First-principles data

1. the aqueous cleavage of the Hf-O bond of Hf(OH)3-OZr(OH)3 (a cluster model of doped or mixed HfO2) by OH⁻, 3 further explicit waters, etchant at 1 mol/L, hydrolysis: LC-ωPBE-D3(BJ)/SMD//B3LYP-D4 (remark: this method missed its lab check; the metal has fewer neighbors than in many solids, so may react far more easily than its film; the metal may hold too few waters; ωB97M-V's barriers on metals are below measured ones; forms with a further bridge, which can be much lower, were left out) Gibbs energy of activation at 25 °C taken as the largest increase from the reactants or any preceding minimum 62.4 kJ/mol, base-10 logarithm of the per-bond Eyring rate in s⁻¹ at 25 °C and an etchant concentration of 1 mol L⁻¹ 1.9
2. aqueous cleavage of the Si-N bond of Si(OPO(OH)2)(OH)2-NHSiH3 (a cluster model of nitride in phosphoric acid) by H2F3⁻, 3 extra explicit H2O, [etchant] = 1 M, associative pathway: r²SCAN-D4/SMD//B3LYP-D4 (remark: this method missed its lab check; ωB97M-V's Si-N barriers are far below those from measured etch rates) Gibbs energy of activation at 25 °C taken as the largest increase from the reactants or any preceding minimum 22.6 kJ/mol, base-10 logarithm of the per-bond Eyring rate in s⁻¹ at 25 °C and an etchant concentration of 1 mol L⁻¹ 8.8